First-principles data

formula; symmetry; system; functional; lattice parameter a [Å]; lattice parameter b [Å]; unit-cell edge length c [Å]; crystal density [g/cm^3]; average nearest-neighbour interatomic distance [Å]; shortest Mn–neighbor distance in the first coordination shell [Å]
TaMnNi5Rh; Pmmm; uniaxial strain ε = -0.8% along [010]; r²SCAN; 3.672; 5.095; 5.169; 10.86; 2.514; 2.547